How well do first-principles methods describe hexagonal LaBr3 (P63/m)?

Formation energy: calculated: PBE0 -2.268 eV/atom; LDA -2.05 eV/atom; the RPA on formation and cohesion (on PBEsol's orbitals) -2.21 eV/atom; rev-vdW-DF2 -2.07 eV/atom; RPA, on the r2SCAN+rVV10 structure -2.25 eV/atom; r2SCAN -2.303 eV/atom; MACE-MPA-0 (machine-learned potential) -2.209 eV/atom; BEEF-vdW -2.049 eV/atom; rVV10 -2.044 eV/atom; r2SCAN+D4 -2.309 eV/atom; PET-OMATPES (a learned potential that was trained on r2SCAN), at its own relaxed structure and not DFT's -2.315 eV/atom; PBEsol -2.205 eV/atom; PBE -2.021 eV/atom; HSE06 -2.247 eV/atom | lab: -907.09 kJ/mol, or -2.3503 eV/atom (formation enthalpy, 298 K); -208 kcal/mol, or -2.25 eV/atom (formation enthalpy, 298 K)
Cohesive energy: calculated: r2SCAN 4.28 eV/atom; PBE 4.11 eV/atom; r2SCAN+rVV10 4.47 eV/atom; diffusion Monte Carlo, on the r2SCAN+rVV10 structure 4.51 eV/atom | lab: 4.32 eV per atom (heats of formation)
Thermal expansion at 300 K: calculated: PBEsol 19.06 10⁻⁶/K | lab: 28.12 10⁻⁶/K (hexagonal, single crystal, in the basal plane, normal to the prismatic plane); 13.46 10⁻⁶/K (hexagonal, single crystal, along c)